First-principles data

Compound  Space group  System  Method  Remark  Result
cubic Al  No. 225  interstitial O paired with Ta substituting for Al, separated by 2.16 Å, 3 host atoms adjacent to both, 3 Al around O, 108-site supercell  DFT (r2SCAN)  not checked against measurements; the interaction reaches far, so further shells and periodic images may matter  binding energy of the complex (positive if association is favoured) -0.578 eV
one Mo atom on a free-standing trigonal-prismatic (1H) MoS₂ monolayer with two adjacent S top-bottom pairs missing  -  -  RPBE on r2SCAN+rVV10 geometries  the same calculation in r2SCAN+rVV10 missed its lab check  E_ads at the most favorable site, referenced to the isolated atom, positive for binding 4.43 eV; energy change from an adatom on the pristine sheet to the most stable site -3.60 eV
individual N atom on a defect-free, free-standing trigonal prismatic (1H) WS₂ monolayer  -  -  r2SCAN+rVV10  barely checked against measurements; a lower state that displaces an atom of the sheet isn't counted  binding energy E_b at the lowest-energy site (with respect to the isolated atom, positive for binding) 0.96 eV; energy relative to ½ N2 (at its deepest site) 3.81 eV
single Sb atom on free-standing monolayer 1H-WS₂ with one S of the top layer substituted by O  -  -  r2SCAN+rVV10  this method missed its lab check  E_ads at the most favorable site, referenced to the isolated atom, positive for binding 0.34 eV; energy of the transition state for crossing the sheet, with the free atom as zero 7.00 eV; adsorption energy at the most stable site relative to bulk Sb, negative if more stable than the bulk 2.45 eV; energy at the through-sheet saddle point with respect to bulk antimony 9.79 eV; energy change from an adatom on the pristine sheet to the most stable site -0.11 eV; energy relative to an adatom on the pristine sheet at the transition state for passing through 7.24 eV
one Pd atom on free-standing monolayer 1H-WSe2 with one W vacancy  -  -  r2SCAN+rVV10  this method missed its lab check  E_ads at the most favorable site, referenced to the isolated atom, positive for binding 6.35 eV; energy of the transition state for crossing the sheet, with the free atom as zero -6.31 eV; adsorption energy at the most stable site relative to bulk Pd, negative if more stable than the bulk -1.91 eV; energy at the through-sheet saddle point with respect to bulk palladium -1.87 eV; energy change from an adatom on the pristine sheet to the most stable site -4.10 eV; energy relative to an adatom on the pristine sheet at the transition state for passing through -4.05 eV
cubic Cu  No. 225  interstitial O paired with Si substituting for Cu, separated by 4.02 Å, 1 host atom adjacent to both, 6 Cu around O, 108-site supercell  PBEsol on rescaled r2SCAN geometries  not checked against measurements  binding energy of the complex (positive if association is favoured) 0.012 eV
one Li atom on unsupported 1H-MoS₂ monolayer at 2% biaxial tensile strain with a closest pair of S vacancies split between the two faces  -  -  RPBE on r2SCAN+rVV10 geometries  the same calculation in r2SCAN+rVV10 missed its lab check  E_ads at the most favorable site, referenced to the isolated atom, positive for binding 2.32 eV; energy change from an adatom on the pristine sheet to the most stable site -0.61 eV
lone Ru atom on a substrate-free pristine 1H-MoS₂ single layer  -  -  RPBE on r2SCAN+rVV10 geometries  the same calculation in r2SCAN+rVV10 missed its lab check  E_ads at the most favorable site, referenced to the isolated atom, positive for binding 2.26 eV; energy of the transition state for crossing the sheet, with the free atom as zero 1.28 eV
one Sn adatom on free-standing monolayer 1H-MoS₂ carrying a columnar O double substitution of S  -  -  rev-vdW-DF2 on r2SCAN+rVV10 geometries  the same calculation in r2SCAN+rVV10 missed its lab check  E_ads at the most favorable site, referenced to the isolated atom, positive for binding 1.42 eV; energy of the transition state for crossing the sheet, with the free atom as zero 4.02 eV; energy change from an adatom on the pristine sheet to the most stable site -0.21 eV; energy relative to an adatom on the pristine sheet at the transition state for passing through 5.23 eV
single Fe atom on freestanding 1H-TaS₂ monolayer with an S divacancy formed by removing the top and bottom S atoms of one column  -  -  rev-vdW-DF2  the same calculation in r2SCAN+rVV10 missed its lab check  E_ads at the most favorable site, referenced to the isolated atom, positive for binding 4.92 eV; energy of the transition state for crossing the sheet, with the free atom as zero -3.17 eV; adsorption energy at the most stable site relative to bulk Fe, negative if more stable than the bulk 0.11 eV; energy at the through-sheet saddle point with respect to bulk iron 1.87 eV; energy change from an adatom on the pristine sheet to the most stable site -0.59 eV; energy relative to an adatom on the pristine sheet at the transition state for passing through 1.16 eV
Sr single atom on suspended monolayer h-BN with a single V_N defect  -  -  HSE06+rVV10 on r2SCAN+rVV10 geometries  the same calculation in r2SCAN+rVV10 missed its lab check  E_ads at the most favorable site, referenced to the isolated atom, positive for binding 1.25 eV; energy of the transition state for crossing the sheet, with the free atom as zero 5.03 eV; energy change from an adatom on the pristine sheet to the most stable site -1.02 eV; energy relative to an adatom on the pristine sheet at the transition state for passing through 5.27 eV
one Ta atom on free-standing monolayer 1T-HfS2 with two S vacancies, one in each face and as close as they can be  -  -  RPBE on r2SCAN+rVV10 geometries  the same calculation in r2SCAN+rVV10 missed its lab check  E_ads at the most favorable site, referenced to the isolated atom, positive for binding 5.26 eV; energy of the transition state for crossing the sheet, with the free atom as zero -3.38 eV; energy change from an adatom on the pristine sheet to the most stable site -0.59 eV; energy relative to an adatom on the pristine sheet at the transition state for passing through 1.30 eV
one K atom on free-standing monolayer GaSe with one Se vacancy in the upper face  -  -  r2SCAN+rVV10  this method missed its lab check  E_ads at the most favorable site, referenced to the isolated atom, positive for binding 2.30 eV; adsorption energy at the most stable site relative to bulk K, negative if more stable than the bulk -1.38 eV; energy change from an adatom on the pristine sheet to the most stable site -1.19 eV
single Ta atom on freestanding 1H-NbS₂ monolayer with an S divacancy formed by removing the top and bottom S atoms of one column  -  -  r2SCAN+rVV10 on rev-vdW-DF2 geometries  this method missed its lab check; includes a lasting relaxation of the sheet; noisy, as this method makes the sheet falsely magnetic  E_ads at the most favorable site, referenced to the isolated atom, positive for binding 7.84 eV; energy of the transition state for crossing the sheet, with the free atom as zero -6.01 eV; energy change from an adatom on the pristine sheet to the most stable site -0.41 eV; energy relative to an adatom on the pristine sheet at the transition state for passing through 1.42 eV
single Hf atom on unsupported 1H-phase MoS₂ monolayer with a Mo vacancy and three of the S atoms bonded to it also missing, cut from the upper face  -  -  rev-vdW-DF2 on r2SCAN+rVV10 geometries  the same calculation in r2SCAN+rVV10 missed its lab check  E_ads at the most favorable site, referenced to the isolated atom, positive for binding 8.42 eV; energy change from an adatom on the pristine sheet to the most stable site -5.80 eV
one B atom on pristine 2D SiO₂ (freestanding hexagonal bilayer)  -  -  r2SCAN+rVV10  barely checked against measurements  binding energy E_b at the lowest-energy site (with respect to the isolated atom, positive for binding) 0.42 eV